Computed values

| Formula | Symmetry | Method | Volume [Å³/atom] |
|---|---|---|---|
| Ac₂BiI₂ (actinium bismuth iodide) | R-3m | optB86b-vdW | 43.0 |